Calculated properties

formula & symmetry & case & method & remark & substitution energy [eV] \\
\hline
MnInCu2Se4 & No. 121 & Ti_Mn, 1 out of 4 & r²SCAN+rVV10 & doubtful: it includes the strain energy of another functional's geometry & -1.03 \\
Ga3In5Se8 & No. 6 & Sb_Se (site 8 of 8), 1 out of 16 & rVV10 & - & 1.87 \\
AgPd5P & No. 123 & In_Ag, 1 out of 4 & GGA-PBEsol & - & -1.97 \\
ZrRb2Br6 & No. 87 & Ba_Rb, 1 out of 8 & optB88-vdW & doubtful: it includes the strain energy of another functional's geometry & -0.79 \\
Hg3Cd3Se2Te4 & No. 1 & Bi_Te (4-fold site), 1 out of 8 & GGA-PBEsol & - & 1.06 \\
WTa2CN2 & No. 1 & S_N (site 2 of 2), 1 out of 12 & GGA-PBEsol & doubtful: it relaxed to a cell whose proportions differ from the given one's by over 8% & 3.30 \\
Pb2CaSrTe4 & No. 10 & Sn_Pb (site 1 of 2), 1 out of 8 & GGA-PBEsol & - & 0.30 \\
Al3VZr2 & No. 166 & Si_Al, 1 out of 12 & HSE & - & -0.52 \\
MgSc6Ir5 & C2/m & Mn substituting for Ir (site 1 of 3), 1 in 10 & r²SCAN & - & 3.18 \\
InAu2Ca & No. 225 & Hg_Au, 1 out of 16 & GGA-PBEsol & - & 0.26 \\
Co4PdSe8 & I-4m2 & Al substituting for Co, 1 in 8 & r²SCAN & - & -0.95 \\
tetragonal Pb3O4 & - & Fe_Pb (3-fold site), 1 out of 12 & HSE & doubtful: it includes the strain energy of another functional's geometry & -0.52 \\
Ga6PAs5 & No. 6 & Sn_Ga (site 3 of 6), 1 out of 12 & WC & doubtful: it includes the strain energy of another functional's geometry & 1.12 \\
GaY3O & No. 63 & Al_Ga, 1 out of 6 & r²SCAN & - & 0.65 \\
Ga3AlN2P2 & P3m1 & C substituting for N (next to 1 Al and 3 Ga), 1 in 8 & SCAN & doubtful: it includes the strain energy of another functional's geometry & 1.89 \\
eulytite (Bi4Si3O12) & - & Ti_Bi, 1 out of 8 & SevenNet-0 (machine-learned potential) & - & -3.57 \\